First-principles data

Crystal; Space group; System; Method; Remark; Result
alpha-Al2O3; R-3c; vanadium (V, which isn't a vacancy) on Al's site, net spin 1 μB at charge +1 and 2 μB at charge 0; DD-r²SCAN; such values missed their lab check; "relaxation energy (charge +1, from the geometry of charge 0) 1.27 eV; Huang Rhys factor (charge +1, from the geometry of charge 0) 15; effective phonon energy (charge +1, along the +1/0 configuration coordinate) 79 meV; relaxation energy (charge 0, from the geometry of charge +1) 1.38 eV; Huang Rhys factor (charge 0, from the geometry of charge +1) 16; effective phonon energy (charge 0, along the +1/0 configuration coordinate) 78 meV"
monoclinic HfO2; P21/c; tungsten–vacancy defect pair (W_Hf–V_Hf), net spin 2 μB at charge +2 and 1 μB at charge +1; HISS; "the same atoms are lower as another defect; the pair isn't bound at some charges; such values missed their lab check"; "relaxation energy (charge +2, from the geometry of charge +1) 1.61 eV; Huang Rhys factor (charge +2, from the geometry of charge +1) 49; effective phonon energy (charge +2, along the +2/+1 configuration coordinate) 29 meV; relaxation energy (charge +1, from the geometry of charge +2) 1.72 eV; Huang Rhys factor (charge +1, from the geometry of charge +2) 50; effective phonon energy (charge +1, along the +2/+1 configuration coordinate) 30 meV"
rutile SnO2; P42/mnm; Mn on Sn's site, net spin 4 μB at charge +1 and 3 μB at charge 0; DFT-HSE06; "from an extrapolated curve; such values missed their lab check"; "relaxation energy (charge +1, from the geometry of charge 0) 0.94 eV; Huang Rhys factor (charge +1, from the geometry of charge 0) 27"
beta-Si3N4; P63/m; aluminum–carbon defect pair (Al_Si–C_Si), net spin 1 μB at charge -2 and 0 μB at charge -3; DFT-r2SCAN; "the pair isn't bound at some charges; such values missed their lab check"; "relaxation energy (charge -2, from the geometry of charge -3) 1.88 eV; Huang Rhys factor (charge -2, from the geometry of charge -3) 36; effective phonon energy (charge -2, along the -2/-3 configuration coordinate) 48 meV; relaxation energy (charge -3, from the geometry of charge -2) 1.76 eV; Huang Rhys factor (charge -3, from the geometry of charge -2) 21; effective phonon energy (charge -3, along the -2/-3 configuration coordinate) 81 meV"
alpha-quartz SiO2; P3221; P on Si's site next to a vacancy of Si, net spin 2 μB at charge +1 and 1 μB at charge 0; DFT-HSE06; such values missed their lab check; "relaxation energy (charge +1, from the geometry of charge 0) 2.25 eV; relaxation energy (charge 0, from the geometry of charge +1) 4.50 eV"
HfZrO4; Pc; silver-for-hafnium substitution, net spin 2 μB at charge +1 and 1 μB at charge 0, in a metastable form at charge 0; DFT-HSE06; "the same atoms are lower as another defect; from an extrapolated curve; such values missed their lab check"; "relaxation energy (charge +1, from the geometry of charge 0) 1.00 eV; Huang Rhys factor (charge +1, from the geometry of charge 0) 29"
diamond cubic Si; Fd-3m; selenium–tin defect pair (Se_Si–Sn_Si), net spin 1 μB at charge +1 and 0 μB at charge 0; DFT-HSE06; such values missed their lab check; "relaxation energy (charge +1, from the geometry of charge 0) 0.02 eV; Huang Rhys factor (charge +1, from the geometry of charge 0) 0.60; effective phonon energy (charge +1, along the +1/0 configuration coordinate) 30 meV; relaxation energy (charge 0, from the geometry of charge +1) 0.02 eV; Huang Rhys factor (charge 0, from the geometry of charge +1) 0.58; effective phonon energy (charge 0, along the +1/0 configuration coordinate) 30 meV"
C-type Y2O3; -; fluorine-for-oxygen substitution, net spin 1 μB at charge 0 and 0 μB at charge -1, in a metastable form at charge 0; DFT-HSE06; "it has rearranged away from the named sites; such values missed their lab check"; "relaxation energy (charge 0, from the geometry of charge -1) 0.84 eV; Huang Rhys factor (charge 0, from the geometry of charge -1) 20; effective phonon energy (charge 0, along the 0/-1 configuration coordinate) 34 meV; relaxation energy (charge -1, from the geometry of charge 0) 0.80 eV; Huang Rhys factor (charge -1, from the geometry of charge 0) 19; effective phonon energy (charge -1, along the 0/-1 configuration coordinate) 34 meV"
diamond-cubic Ge; Fd-3m; substitutional chlorine dopant; DD-RSH-CAM; "an unsure finite-size correction; a charge may not be stable; not converged with the cell's size; unreliable, as a larger cell changes the relaxation energy greatly; this method missed its lab check on levels"; "relaxation energy (electron capture at charge 0) 0.91 eV; mean phonon energy (electron capture at charge 0) 7 meV"
cubic BAs; F-43m; nickel-for-boron substitution, net spin 3 μB at charge 0 and 2 μB at charge -1; DFT-HSE06; such values missed their lab check; "relaxation energy (charge 0, from the geometry of charge -1) 0.16 eV; Huang Rhys factor (charge 0, from the geometry of charge -1) 8.8; effective phonon energy (charge 0, along the 0/-1 configuration coordinate) 19 meV; relaxation energy (charge -1, from the geometry of charge 0) 0.16 eV; Huang Rhys factor (charge -1, from the geometry of charge 0) 8.7; effective phonon energy (charge -1, along the 0/-1 configuration coordinate) 18 meV"
zinc-blende CdTe; F-43m; vacancy of Cd, net spin 1 μB at charge -1 and 0 μB at charge -2; DFT-HSE06; "one charge is never the lowest (negative U); from an extrapolated curve; such values missed their lab check"; "relaxation energy (charge -1, from the geometry of charge -2) 0.17 eV; Huang Rhys factor (charge -1, from the geometry of charge -2) 25"
alpha-As2Te3; -; manganese-for-arsenic substitution, on the 4i site with 6 Te neighbours at a mean 2.88 Å; r²SCAN+rVV10 with HSE06 band edges; "a charge may not be stable; unreliable, as a larger cell changes the relaxation energy greatly; this method missed its lab check on levels"; "relaxation energy (hole capture at charge -1) 0.22 eV; mean phonon energy (hole capture at charge -1) 10 meV"
zinc-blende GaAs; F-43m; interstitial Rh, net spin 1 μB at charge 0 and 0 μB at charge -1; HISS; such values missed their lab check; "relaxation energy (charge 0, from the geometry of charge -1) 0.44 eV; relaxation energy (charge -1, from the geometry of charge 0) 0.58 eV"
3C-SiC; F-43m; fluorine-for-carbon substitution, net spin 0 μB at charge +3 and 1 μB at charge +2; HISS; such values missed their lab check; "relaxation energy (charge +3, from the geometry of charge +2) 0.21 eV; Huang Rhys factor (charge +3, from the geometry of charge +2) 2.9; effective phonon energy (charge +3, along the +3/+2 configuration coordinate) 57 meV; relaxation energy (charge +2, from the geometry of charge +3) 0.18 eV; Huang Rhys factor (charge +2, from the geometry of charge +3) 2.6; effective phonon energy (charge +2, along the +3/+2 configuration coordinate) 52 meV"
zinc-blende AlAs; F-43m; O on As's site, net spin 0 μB at charge +1 and 1 μB at charge 0; DFT-HSE06; such values missed their lab check; "relaxation energy (charge +1, from the geometry of charge 0) 0.54 eV; Huang Rhys factor (charge +1, from the geometry of charge 0) 24; effective phonon energy (charge +1, along the +1/0 configuration coordinate) 22 meV; relaxation energy (charge 0, from the geometry of charge +1) 0.37 eV; Huang Rhys factor (charge 0, from the geometry of charge +1) 15; effective phonon energy (charge 0, along the +1/0 configuration coordinate) 23 meV"
wurtzite ZnO; P63mc; Pb on Zn's site, net spin 1 μB at charge +1 and 0 μB at charge 0; HISS; such values missed their lab check; "relaxation energy (charge +1, from the geometry of charge 0) 0.92 eV; Huang Rhys factor (charge +1, from the geometry of charge 0) 19; effective phonon energy (charge +1, along the +1/0 configuration coordinate) 44 meV; relaxation energy (charge 0, from the geometry of charge +1) 0.89 eV; Huang Rhys factor (charge 0, from the geometry of charge +1) 20; effective phonon energy (charge 0, along the +1/0 configuration coordinate) 40 meV"